IrVO5 (C2/c, No. 15) by r2SCAN+U => modulus of rigidity 47 GPa, tensile modulus 114 GPa
Rb2HfW3O12 (R-3m, No. 166) by r²SCAN => net magnetization 0.00 μB/atom
MnP-type NiSi (Pnma), (111) surface by RPBE => RPBE E_ads(H2, molecular) -0.35 eV
BaYCuS3 (Cmcm, No. 63) by HSE06 => calculated minimum direct band gap 2.36 eV, calculated band gap including spin-orbit coupling 2.10 eV
GdCuZn2 (Pnma) by r2SCAN+rVV10 => formation energy per atom -0.29 eV/atom
Hf2Zr6N (P-3m1), (0001) surface by r²SCAN => surface formation energy 1.94 J m⁻²
YAlN2 (Pmc21, No. 26) by r²SCAN => calculated energy gap 2.02 eV
Zn2GaO2N (Cmc21) by r²SCAN => K_0 164 GPa
NaMg4(AsO4)3 (I-42d, No. 122), face: (1 0 3) by r2SCAN+rVV10 => E_surf of the energetically most favourable (103) termination 1.17 J m⁻²
HoMo6Se8(01-12) surface (R-3, No. 148) by r²SCAN => work function 5.10 eV
cadmium(II) selenide (CdSe) (P63mc, No. 186), (10-13) slab by r2SCAN+rVV10 (remark: may be polar) => surface formation energy 0.84 J m⁻²
LuWO4 (P2/c) by r²SCAN => K_0 176 GPa